Calculations on ordered Sn0.5Ge0.5Te [C2/m] (ordered R-3m structure) with MACE-MPA-0 (machine-learned potential) yield an energy relative to the C2 order of -1.127 meV/atom.